When Zr3Nb3Au2 (R32) is calculated with DFT (PBEsol), the V/N is 18.7 Å³ per atom.

When a neutral In vacancy in InGa3AsSb3 (Cm) (32-atom cell, from the pure elements) is calculated with DFT (PBEsol), the defect formation enthalpy ΔHf is 0.72 eV.

We ran rVV10 on a (0 0 1) slab of PbPo (Fm-3m) (13.1 Å film) (remark: doubtful: it includes the strain energy of another functional's geometry) and found that its surface energy σ is 0.32 J/m2.

When Fe4Pt3Ni2 (C2/m) is calculated with r2SCAN meta-GGA, the net spin moment is 1.61 μB/atom.